DFT results

SrAuGa₃ (#107)
functional: OFR2
D(E) averaged from about 0.2 eV below to about 0.2 eV above E_F: 0.338 states/eV per atom

MnRuZn₄ (#123)
functional: LDA
D(E) averaged from about 0.2 eV below to about 0.2 eV above E_F: 0.587 states/eV per atom
spin polarization P close to the Fermi level: -16.14 %
maximum site-projected spin moment: 2.340 μB